HSE06 hybrid DFT gives the (010) SnIn2TeO8 surface (space group Cmmm) (7.0 Å thick layer) a mean distance to the closest neighbouring atom of 1.980 angstrom, a separation of the film's two opposite outermost atomic planes of 6.283 angstrom and a minimum atomic pair distance r_min of 1.891 angstrom. r2SCAN meta-GGA predicts that the (101) surface of SrLa3Zn2 (space group P4/mmm) (14.5 Å film) has a mean distance to the closest neighbouring atom of 3.229 angstrom, a separation of the film's two opposite outermost atomic planes of 12.78 angstrom and a minimum atomic pair distance r_min of 3.006 angstrom. r2SCAN meta-GGA gives the (10-10) Al6Zn2Rh surface (space group P-62m) (6.1 Å thick layer) a mean distance to the closest neighbouring atom of 2.603 angstrom, a separation of the film's two opposite outermost atomic planes of 4.650 angstrom and a minimum atomic pair distance r_min of 2.553 angstrom. DFT (PBEsol) predicts that the (100) HfGeS surface (space group P4/nmm) (9.0 Å thick layer) has a mean distance to the closest neighbouring atom of 2.584 angstrom, a separation of the film's two opposite outermost atomic planes of 7.637 angstrom and a minimum atomic pair distance r_min of 2.519 angstrom. r2SCAN meta-GGA predicts that the (010) VSc2C2 surface (space group C2/c) (14.5 Å thick layer) has a mean distance to the closest neighbouring atom of 2.083 angstrom, a separation of the film's two opposite outermost atomic planes of 14.21 angstrom and a minimum atomic pair distance r_min of 1.938 angstrom. r2SCAN meta-GGA predicts that the (110) BiMnO4 surface (space group I4_1/amd) (5.1 Å thick layer) has a mean distance to the closest neighbouring atom of 1.776 angstrom, a separation of the film's two opposite outermost atomic planes of 4.297 angstrom and a minimum atomic pair distance r_min of 1.630 angstrom. HSE06 hybrid DFT predicts that the (100) InBa2O3Br surface (space group P4/nmm) (4.2 Å thick layer) has a mean distance to the closest neighbouring atom of 2.399 angstrom, a separation of the film's two opposite outermost atomic planes of 3.550 angstrom and a minimum atomic pair distance r_min of 2.051 angstrom. HSE06 hybrid DFT predicts that the (010) lithium cyanide surface (space group Pnma) (9.1 Å thick layer) has a mean distance to the closest neighbouring atom of 1.448 angstrom, a separation of the film's two opposite outermost atomic planes of 7.405 angstrom and a minimum atomic pair distance r_min of 1.160 angstrom. DFT (PBEsol) predicts that a (11-20)-oriented film of ZnAg2La (approximately 11 Å thick, indexed in the ordered unit cell, with Au on the outermost Ag sites) has a mean distance to the closest neighbouring atom of 2.772 angstrom, a vertical distance between the top and bottom atoms of 9.070 angstrom and a substituent–host NN distance in the slab of 2.680 angstrom. r2SCAN meta-GGA gives the (101) triuranium silicide surface (space group I4/mcm) (7.3 Å thick layer) a mean distance to the closest neighbouring atom of 2.692 angstrom, a separation of the film's two opposite outermost atomic planes of 4.987 angstrom and a minimum atomic pair distance r_min of 2.574 angstrom. DFT (PBEsol) predicts that the (100) surface of Sr2Pd2Ga (space group Fdd2) (7.6 Å film) has a mean distance to the closest neighbouring atom of 2.714 angstrom, a separation of the film's two opposite outermost atomic planes of 7.019 angstrom and a minimum atomic pair distance r_min of 2.472 angstrom. r2SCAN meta-GGA gives the (100) NiHf2Si2 surface (space group P4/mbm) (9.2 Å thick layer) a mean distance to the closest neighbouring atom of 2.487 angstrom, a separation of the film's two opposite outermost atomic planes of 8.315 angstrom and a minimum atomic pair distance r_min of 2.286 angstrom. r2SCAN meta-GGA predicts that the (110) Pd4Pt5Ru surface (space group P4/mmm) (3.9 Å thick layer) has a mean distance to the closest neighbouring atom of 2.634 angstrom, a separation of the film's two opposite outermost atomic planes of 2.057 angstrom and a minimum atomic pair distance r_min of 2.422 angstrom. DFT (PBEsol) predicts that the (010) VZr2N3 surface (space group Immm) (4.5 Å thick layer) has a mean distance to the closest neighbouring atom of 2.139 angstrom, a separation of the film's two opposite outermost atomic planes of 2.659 angstrom and a minimum atomic pair distance r_min of 2.118 angstrom. DFT (PBEsol) gives the (10-10) PbZnF6 surface (space group R-3) (4.6 Å thick layer) a mean distance to the closest neighbouring atom of 1.953 angstrom, a separation of the film's two opposite outermost atomic planes of 5.564 angstrom and a minimum atomic pair distance r_min of 1.763 angstrom. HSE06 hybrid DFT gives the (110) Ni3Ca2O8 surface (space group C2/m) (15.0 Å thick layer) a mean distance to the closest neighbouring atom of 1.884 angstrom, a separation of the film's two opposite outermost atomic planes of 13.61 angstrom and a minimum atomic pair distance r_min of 1.713 angstrom. r2SCAN meta-GGA predicts that the (11-20) surface of Co2PtNiCu4 (space group P3m1) (3.8 Å film) has a mean distance to the closest neighbouring atom of 2.382 angstrom, a separation of the film's two opposite outermost atomic planes of 2.658 angstrom and a minimum atomic pair distance r_min of 2.171 angstrom. DFT (PBEsol) predicts that a (100) film of K2NaNbSe4 (about 12 Å thick (on the ordered crystal's own axes), with S for the outermost Se) has a mean distance to the closest neighbouring atom of 2.652 angstrom, a vertical distance between the top and bottom atoms of 10.33 angstrom and a substituent–host NN distance in the slab of 2.261 angstrom. HSE06 hybrid DFT gives the (100) K3OBr surface (space group P4/mbm) (10.9 Å thick layer) a mean distance to the closest neighbouring atom of 2.691 angstrom, a separation of the film's two opposite outermost atomic planes of 9.939 angstrom and a minimum atomic pair distance r_min of 2.382 angstrom. r2SCAN meta-GGA gives the (100) Ga2ZnPt2 surface (space group P4/mbm) (3.5 Å thick layer) a mean distance to the closest neighbouring atom of 2.440 angstrom, a separation of the film's two opposite outermost atomic planes of 2.321 angstrom and a minimum atomic pair distance r_min of 2.375 angstrom. HSE06 hybrid DFT gives the (10-11) magnesium metagermanate ilmenite surface (8.2 Å thick layer) a mean distance to the closest neighbouring atom of 1.844 angstrom, a separation of the film's two opposite outermost atomic planes of 7.710 angstrom and a minimum atomic pair distance r_min of 1.726 angstrom. r2SCAN meta-GGA predicts that the (010) In2ZnPdPt2Hf3 surface (space group Amm2) (12.9 Å thick layer) has a mean distance to the closest neighbouring atom of 2.674 angstrom, a separation of the film's two opposite outermost atomic planes of 10.91 angstrom and a minimum atomic pair distance r_min of 2.576 angstrom. DFT (PBEsol) gives the (010) SmSeO3Cl surface (space group Pnma) (7.1 Å thick layer) a mean distance to the closest neighbouring atom of 1.978 angstrom, a separation of the film's two opposite outermost atomic planes of 6.081 angstrom and a minimum atomic pair distance r_min of 1.699 angstrom. HSE06 hybrid DFT predicts that the (001) gallium phosphide surface (space group P4_2/mnm) (7.7 Å thick layer) has a mean distance to the closest neighbouring atom of 2.311 angstrom, a separation of the film's two opposite outermost atomic planes of 6.145 angstrom and a minimum atomic pair distance r_min of 2.294 angstrom. r2SCAN meta-GGA predicts that the (11-20) Pt2RhRu3 surface (space group P3m1) (8.1 Å thick layer) has a mean distance to the closest neighbouring atom of 2.575 angstrom, a separation of the film's two opposite outermost atomic planes of 6.716 angstrom and a minimum atomic pair distance r_min of 2.517 angstrom. DFT (PBEsol) predicts that the (100) In5Co surface (space group I4/mcm) (6.9 Å thick layer) has a mean distance to the closest neighbouring atom of 2.619 angstrom, a separation of the film's two opposite outermost atomic planes of 5.929 angstrom and a minimum atomic pair distance r_min of 2.565 angstrom. HSE06 hybrid DFT predicts that the (10-10) wurtzite cadmium oxide surface (12.6 Å thick layer) has a mean distance to the closest neighbouring atom of 2.141 angstrom, a separation of the film's two opposite outermost atomic planes of 10.42 angstrom and a minimum atomic pair distance r_min of 2.072 angstrom. r2SCAN meta-GGA gives the (110) surface of Ru2NiAl2 (space group I4mm) (8.3 Å film) a mean distance to the closest neighbouring atom of 2.461 angstrom, a separation of the film's two opposite outermost atomic planes of 6.449 angstrom and a minimum atomic pair distance r_min of 2.412 angstrom. r2SCAN meta-GGA predicts that the (110) FeCr4Nb5 surface (space group P4/mmm) (4.3 Å thick layer) has a mean distance to the closest neighbouring atom of 2.556 angstrom, a separation of the film's two opposite outermost atomic planes of 2.386 angstrom and a minimum atomic pair distance r_min of 2.517 angstrom. DFT (PBEsol) predicts that a (100)-oriented film of HfGe2BiO8 (t ≈ 10 Å, outermost O atoms replaced with S) has a mean distance to the closest neighbouring atom of 1.870 angstrom, a vertical distance between the top and bottom atoms of 10.84 angstrom and a substituent–host NN distance in the slab of 2.182 angstrom. DFT (PBEsol) gives a (100)-oriented film of ZnCuSrGe2 (approximately 9 Å thick, indexed in the ordered unit cell, with Ag on the outermost Zn sites) a mean distance to the closest neighbouring atom of 2.612 angstrom, a vertical distance between the top and bottom atoms of 6.851 angstrom and a substituent–host NN distance in the slab of 2.600 angstrom. r2SCAN meta-GGA gives the (11-20) YCaS2 surface (space group P6_3/mmc) (7.7 Å thick layer) a mean distance to the closest neighbouring atom of 2.683 angstrom, a separation of the film's two opposite outermost atomic planes of 5.948 angstrom and a minimum atomic pair distance r_min of 2.631 angstrom.